{"compound": "Ca10Sn6F", "space_group": "I-42m, No. 121", "method": "r²SCAN", "ρλ product along the least favorable axis [×10⁻¹⁶ Ω m²]": 73.0}
{"compound": "Eu2Ge", "space_group": "Pnma, No. 62", "method": "r²SCAN", "ρλ product along the least favorable axis [×10⁻¹⁶ Ω m²]": 234, "current spin polarisation P [%]": 100}
{"compound": "LaAg6Ga2", "space_group": "P4/mmm, No. 123", "method": "r²SCAN", "ρλ product along the least favorable axis [×10⁻¹⁶ Ω m²]": 16.0}
{"compound": "Zr3MnIr2", "space_group": "P4/mmm, No. 123", "method": "r²SCAN", "ρλ product along the least favorable axis [×10⁻¹⁶ Ω m²]": 92.9}
{"compound": "CaMg3Zn4", "space_group": "Pmma, No. 51", "method": "r²SCAN", "ρλ product along the least favorable axis [×10⁻¹⁶ Ω m²]": 13.6}
{"compound": "Mg5Pt6Sb", "space_group": "Immm", "method": "r²SCAN", "ρλ product along the least favorable axis [×10⁻¹⁶ Ω m²]": 32.0}
{"compound": "MnRhIr6", "space_group": "P4/mmm, No. 123", "method": "r²SCAN", "ρλ product along the least favorable axis [×10⁻¹⁶ Ω m²]": 13.4}
{"compound": "Zr3Ni4Ge4", "space_group": "Immm, No. 71", "method": "r²SCAN", "ρλ product along the least favorable axis [×10⁻¹⁶ Ω m²]": 97.1}
{"compound": "Y3Ir8B6", "space_group": "Fmmm", "method": "r²SCAN", "ρλ product along the least favorable axis [×10⁻¹⁶ Ω m²]": 128}
{"compound": "Ba3Pd2As4", "space_group": "C2/m, No. 12", "method": "r²SCAN+rVV10", "ρλ product along the least favorable axis [×10⁻¹⁶ Ω m²]": 104}
{"compound": "Co2MoGa", "space_group": "P4/mmm, No. 123", "method": "r²SCAN", "ρλ product along the least favorable axis [×10⁻¹⁶ Ω m²]": 17.8}
{"compound": "Li2PtP", "space_group": "R3m", "method": "r²SCAN", "ρλ product along the least favorable axis [×10⁻¹⁶ Ω m²]": 152}